DFT results

CH3Br adsorbed on Mo(110) | detailed balance with unit sticking on RPBE//rev-vdW-DF2 (remark: the same calculation in rev-vdW-DF2 missed its lab check on binding energies) | log10 of the desorption rate constant in s⁻¹ (200 °C) 13.2 | log10 of the desorption rate constant in s⁻¹ (300 °C) 13.5 | log10 of the desorption rate constant in s⁻¹ (400 °C) 13.6